Simulation summary

Within HISS, Co₂Au₁₀InSn₃ (space group Cm, monoclinic) (remark: doubtful: it includes the strain energy of another functional's geometry) is found to have an energy of mixing from CoAu5In2 and CoAu5Sn2 in the Pm structure of -36.51 meV/atom.